First-principles data

| Compound | Space group | System | Theory | Minimum directional hole effective mass (G₀W₀) [mₑ] | G₀W₀ quasiparticle hole mass in the direction of largest mass [mₑ] | Assured hole density-of-states effective mass (G0W0) [mₑ] | Nv*K* (holes, G_0W_0) | Assured Fermi surface complexity factor for holes from G0W0 |
|---|---|---|---|---|---|---|---|---|
| Ga₂SiS | I4̄2d | start: r²SCAN, carriers: holes | G0W0 from r²SCAN | 0.80 | 0.84 | 1.78 | 4.1 | 2.8 |